DFT results

When the aqueous cleavage of the Si-H bond of Si(OH)-H on an edge of a ten-atom cage cut from silicon and capped with H, as on a (100) face (a cluster model of silicon) by water (in neat water with 3 additional explicit waters, associative route) is calculated with ωB97M-V/SMD//B3LYP-D4 (remark: this method missed its lab check), the free energy of activation ΔG_act (25 °C, max. rise from reactants or any prior minimum) is 106.6 kJ/mol and the log₁₀(k_TST/s⁻¹) per bond (pure H₂O, 25 °C) is -5.9.